Computed values

r²SCAN+rVV10 gives the reaction Si-Si + H2 → Si-H + H-Si of one molecule with one Si-Si bond in hydrogenated a-SiC containing 42 atom % H (Si40C44H60 supercell) (at one 2.41 Å bond picked as typical, with the attacked Si bonded to 3 C and 1 Si, and the leaving Si to 3 C and 1 Si at angles of 100°, 104° and 118° to the bond) (remark: the glass is a bond-switching model) a zero-point correction to the reaction energy (from the free gas and the empty glass) of 0.23 eV.

HSE06 ΔSCF on r²SCAN+rVV10 geometries gives a surface O atom (bonded to 3 Si; 3.7 Å below the adsorbate-free surface's top heavy atom) beside reacted CO2 (inserted into a surface Si-O bond) on dehydrated amorphous SiO2 with strained, exposed Si sites and 1.4 free OH/nm² (areal coverage of 0.69 per square nanometer) (remark: its lab check passed, but had no case like this; one small patch, and a learned potential made the glass; the surface is metastable, as it has a lower form; other products may be lower) a core-level O 1s binding energy (from the vacuum level of the adsorbate-free surface, calibrated to one measured line) of 539.04 eV and a core-level O 1s binding-energy shift (relative to the substrate's own line) of 0.88 eV.

r²SCAN + spin-orbit coupling + Boltzmann transport gives LuRh3B2 (P6/mmm) (remark: the same calculation in r2SCAN missed its lab check; the mean free path is too short for Boltzmann transport to be reliable) a phonon-limited resistivity at 673 K (along a) of 223 μΩ cm, a phonon-limited resistivity at 673 K (along c) of 39.3 μΩ cm and a phonon-limited resistivity at 673 K (averaged over directions) of 87.2 μΩ cm.

CCSD(T)//ωB97X-D3(BJ) predicts that vapor-phase HCl addition to MoOCl4 producing Mo(OH)Cl5 (remark: not checked against measurements; its basis overbinds saddles with such heavy atoms, so the barrier is probably too low) has an activation enthalpy at 298 K (from separated reactants, singlet path) of 117.0 kJ/mol.

r²SCAN on r²SCAN+rVV10 geometries gives a surface O atom (bonded to 3 Mo, and to Zr of the adsorbate; 0.1 Å above the adsorbate-free surface's top heavy atom; one of 2 alike) beside reacted ZrCp(NMe2)3 (split into C9H17N2Zr (on Mo and O) and C2H6N (on Mo)) on O(2×1)/Mo(110) with threefold-hollow adsorption at θ_O = 0.5 (areal coverage of 0.89 per square nanometer) (remark: other products may be lower) a Bader charge of O (ground state) of -1.21 e, a Bader charge of O (with the core hole, counting its charge) of -0.81 e and a range of the initial-state O 1s shifts over the like atoms (highest less lowest) of 0.08 eV.

HSE06 on r²SCAN+rVV10 geometries predicts that polar orthorhombic (Pca21) ZrO2 with Sr on 3.12% of the cation sites and compensating vacancies on 1.56% of the O sites ((001) film at 0% biaxial strain, one quasi-random Zr31SrO63 cell, uniform polarization reversal with oxygen crossing the cation planes, through Pbcm) (remark: not checked against measurements) has a switching barrier of 161.9 meV per formula unit.

DFT (r2SCAN) predicts that an O atom (bonded to 1 In and 2 Ga; 2.82 Å from the defect) at an O vacancy (charge +2; the missing O was bonded to 1 In and 2 Ga; nearest metals In at 2.1 Å, Ga at 2.3 Å, Ga at 2.5 Å, Ga at 2.6 Å and Ga at 3.5 Å) in a-In–Ga–Zn–O with cation ratio In:Ga:Zn = 2:3:1 (remark: such values missed their lab check; a learned potential made the glass; the sign means little, as η is near 1) has a quadrupole coupling C_Q of ¹⁷O of 5.52 MHz and a field-gradient asymmetry η of 0.98.

DFT (r2SCAN) predicts that an O atom (bonded to 1 In, 1 Ga and 1 Zn; 2.81 Å from the defect) at an O vacancy (charge +2; the missing O was bonded to 2 In, 1 Ga and 1 Zn; nearest metals Zn at 2.0 Å, Ga at 2.4 Å, In at 2.4 Å, In at 2.4 Å and Zn at 3.2 Å) in a-In–Ga–Zn–O with cation ratio In:Ga:Zn = 2:1:2 (remark: not checked against measurements; a learned potential made the glass; includes a lasting rearrangement of the glass; without the cell's charged background, about 0.2 eV higher per unit of positive charge; with the core hole its sign may differ) has an initial-state O 1s binding-energy shift (relative to its element's mean in the defect-free film) of 0.09 eV and an initial-state O 1s binding-energy shift (relative to the same atom without the defect) of 0.43 eV.

rev-vdW-DF2 predicts that C_i (intralayer) in free-standing monolayer 2H-MoSe2 has a most stable charge with Fermi level in mid gap of 0.00 e.

DD-r²SCAN gives Hg incorporated on the Si sublattice (HgSi) in zinc blende SiGe (alloy with ordered site occupancy, spin-only moment 3 μ_B at charge state +1, 2 μ_B at charge state 0) (remark: the spin is unsure; such values missed their lab check) an emission width at 0 K (electron capture at charge +1) of 0.06 eV.

transition-state theory on rev-vdW-DF2//r²SCAN+rVV10 predicts that the ligand transfer F* + SiHCl(CH3)2 → Cl* + SiHF(CH3)2, which hands Cl to a top Ga atom (originally bonded to 5 F) on 5-fold site on the GaF3(01-12) surface (2.01 nm² supercell) (remark: r2SCAN+rVV10 missed its lab check on barriers) has a log10 of the rate of crossing the barrier in s⁻¹ (from the gas at 1 Torr, per free site, 250 °C) of 3.9, a log10 of the rate of crossing the barrier in s⁻¹ (from the gas at 1 Torr, per free site, 350 °C) of 3.3, a log10 of the rate constant of crossing the barrier in s⁻¹ (from the adsorbed state, 150 °C) of 6.5, a log10 of the rate constant of crossing the barrier in s⁻¹ (from the adsorbed state, 250 °C) of 7.6 and a log10 of the rate constant of crossing the barrier in s⁻¹ (from the adsorbed state, 350 °C) of 8.3.

r²SCAN+rVV10 predicts that wurtzite GaN with Gd on 33.3% of the cation sites ((0001) film at +1% biaxial strain, one quasi-random Ga32Gd16N48 cell) (remark: this method missed its lab check) has an optical permittivity perpendicular to c of 6.31 and an optical permittivity along c of 6.30.

B3LYP-D4/C-PCM with 12 explicit outer waters predicts that [AlCl2(H2O)4]+ in water (octahedral structure, 2S + 1 = 1) (remark: a structure keeps a stray imaginary mode) has a mean bond length from Al to Cl of 2.389 Å, a mean bond length from Al to water of 1.898 Å, a number of hydrogen bonds donated to the outer waters of 8 and a number of hydrogen bonds accepted from the outer waters of 3.

DFT (r2SCAN) gives ZrNiAl-type LaPtSn (r2SCAN-relaxed structure) a ballistic conductance per area (across the (0001) plane) of 0.220 ×10¹⁵ S/m², a ballistic conductance per area (across the (10-10) plane) of 0.103 ×10¹⁵ S/m², a ballistic conductance per area (across the (11-20) plane) of 0.106 ×10¹⁵ S/m² and a ballistic conductance per area (across the (10-11) plane) of 0.204 ×10¹⁵ S/m².

r²SCAN+rVV10 gives HfCl4 adsorbed at the bare (100) facet of TaC (associative (non-dissociative) adsorption at 0.78 nm⁻²) (remark: this method missed its lab check) an adsorption energy (negative if bound) of -4.08 eV.

rev-vdW-DF2 on r²SCAN+rVV10 geometries predicts that the reaction Si-H + CH3OH → Si-OCH3 + H2 of one molecule with one Si-H bond in a-SiCN:H with 39 at.% H (modeled as Si36N22C28H54) (reaction at Si having 1 Si–H, 2 Si–N and 1 Si–C bonds, cleaving a representative 1.49 Å bond to H that is coordinated to 1 Si) (remark: the same calculation in r2SCAN+rVV10 missed its lab check on reaction energies; the glass is a bond-switching model) has a reaction energy (from the free gas and the empty glass, with the by-product removed to the gas, negative if favourable) of -0.92 eV.